Calculations on vanadium substituting for Pt in fluorite-type PtAl2 (space group No. 225) (substituted fraction x = 1/8) with DFT-LDA yield an electronic density of states near the Fermi level (within about 0.4 eV) of 0.512 states/eV per atom and a spin polarisation in the vicinity of the Fermi level of -3.21 %. With r2SCAN meta-GGA, we obtain for Cd substituting for Ga in Ba5Ga2Al3Sn (space group P-6m2) (12.5% Cd) (remark: doubtful) an electronic density of states near the Fermi level (within about 0.4 eV) of 0.335 states/eV per atom. With HSEsol, we obtain for tetragonal CaRu2Zn2B (space group No. 123) an electronic density of states near the Fermi level (within about 0.4 eV) of 0.391 states/eV per atom. With HISS, we obtain for Pt2Sn3 (space group P63/mmc) an electronic density of states near the Fermi level (within about 0.4 eV) of 0.247 states/eV per atom. Calculations on a neutral W antisite on the Ti site (6-fold site) in rhombohedral Ti2W2C3 (space group No. 160) (28 atoms per supercell) with rev-vdW-DF2 yield an electronic density of states near the Fermi level (within about 0.4 eV) of 0.407 states/eV per atom. With r²SCAN+rVV10, we obtain for a neutral Pt antisite on the Te site in monoclinic ordered PtSSe0.5Te0.5 (space group No. 10) (24 atoms per supercell) an electronic density of states near the Fermi level (within about 0.4 eV) of 0.115 states/eV per atom. Calculations on Zn substituting for Mg (site 2 of 5) in Mg15Mn (space group P-6m2) (1 in 30) with r2SCAN meta-GGA yield an electronic density of states near the Fermi level (within about 0.4 eV) of 0.393 states/eV per atom, a spin polarisation in the vicinity of the Fermi level of -12.26 %, a total spin magnetic moment of the cell of 8.279 μ_B and a maximum local spin moment of 4.393 μ_B. With N12, we obtain for rhombohedral YZrTiNi9 (space group No. 160) an electronic density of states near the Fermi level (within about 0.4 eV) of 1.065 states/eV per atom and a formation energy referenced to the R-3m phases of YZr2Ni9 and YTi2Ni9 of -2.451 meV per atom. Calculations on neutral interstitial Cu in cubic AuSnSb (space group No. 216) (24 atoms per supercell) with DFT-LDA yield an electronic density of states near the Fermi level (within about 0.4 eV) of 0.385 states/eV per atom. Calculations on the neutral N vacancy (site 2 of 4) in tetragonal ZrTi5N6 (space group No. 123) (48 atoms per supercell) with r2SCAN meta-GGA yield an electronic density of states near the Fermi level (within about 0.4 eV) of 0.423 states/eV per atom. With HSE06 hybrid DFT, we obtain for Pt substituting for Pd in tetragonal PdAuAgIn (space group No. 119) (substituted fraction x = 1/8) an electronic density of states near the Fermi level (within about 0.4 eV) of 0.295 states/eV per atom. With HSE12s, we obtain for As substituting for S (site 4 of 4) in rhombohedral TaWS4 (space group No. 160) (substituted fraction x = 1/16) an electronic density of states near the Fermi level (within about 0.4 eV) of 0.277 states/eV per atom. With GGA-PBEsol, we obtain for a neutral Ga vacancy (site 2 of 2) in Ag2Ga3Al6 (space group R-3m) (44-atom cell) an electronic density of states near the Fermi level (within about 0.4 eV) of 0.374 states/eV per atom. With r2SCAN meta-GGA, we obtain for tetragonal RuIr6Ga (space group No. 123) an electronic density of states near the Fermi level (within about 0.4 eV) of 0.636 states/eV per atom. Calculations on Hf substituting for Zr (site 2 of 2) in rhombohedral ordered Zr0.8Ti0.2N (space group No. 166) (dopant: Hf, 25%) with r2SCAN meta-GGA yield an electronic density of states near the Fermi level (within about 0.4 eV) of 0.343 states/eV per atom. With HISS, we obtain for hexagonal Y10Ga3Bi3 (space group No. 189) an electronic density of states near the Fermi level (within about 0.4 eV) of 0.447 states/eV per atom.